First-principles data

ordered Ge0.125Si0.875C (#156) by MACE-MPA-0 (machine-learned potential) (remark: without LO-TO splitting) → ω_max(Γ) 867 cm⁻¹